First-principles data

Q: What does DFT-PBEsol give for MnFeCoNi5 in Pmm2 (+1.2% biaxial strain in the (001) plane)?
A: The volume is 10.8 Å³/atom.